KGaPbS4 [I-4] was studied in DFT (PBEsol), where its bulk modulus equals 16 GPa. Within GLLB-SC, ordered Cs2Zn0.5Cd0.5SbH [#6] (+0.5% uniaxial deformation along [001]) is found to have a computed band gap of 2.46 eV. Within r²SCAN+SOC, Sn2Se [#194] is found to have a volume of 26.6 Å³ per atom. Within SevenNet-0+D3(BJ) (machine-learned potential), GeH2ClI [Pna21] (at 4 GPa) (remark: doubtful: it relaxed to a cell whose proportions differ from the given one's by over 8%) is found to have a volume of 19.1 Å³ per atom. Within DFT (PBEsol), ordered K0.5Li0.5NbS3 [#146] is found to have a lowest optical phonon at the zone centre (negative if imaginary) of 63.63 cm⁻¹. Within hybrid DFT (HSE06), TlSbF4 [#5] is found to have a mean electron mass of 0.89 electron masses. Within TPSSh, C16H10O4S10 [#2] is found to have a computed band gap of 1.32 eV. Within DFT (PBEsol), Al5PtCo2 [#139] (remark: without LO-TO splitting) is found to have a top optical phonon of 373 cm⁻¹. HfZn3AlGa2 [#12] (C2/m ordering, 67% unlike pairs) was studied in DFT (r2SCAN), where its lattice constant a equals 9.470 Å, its lattice constant b equals 5.569 Å, its lattice constant c equals 5.701 Å, its density equals 7.246 g/cm³ and its mean distance to the nearest neighbour equals 2.747 Å. ordered MnAl2.5Ga0.5 [#55] was studied in DFT (PBEsol) (remark: not the ground state), where its density equals 4.688 g/cm³, its mean distance to the nearest neighbour equals 2.666 Å, its lattice constant a equals 5.413 Å, its lattice constant b equals 10.81 Å, its lattice constant c equals 3.809 Å and its mean distance from the Al site to its 12 nearest neighbours equals 2.701 Å. Mo7Co [#229] was studied in DFT (r2SCAN), where its net moment equals 0.32 μB per atom. Within TPSS, Pt2TeSe [P4/mmm] is found to have a density of states within about 0.2 eV of the Fermi level of 0.535 states/eV per atom and a mean Fermi velocity of 10.51 10⁵ m/s.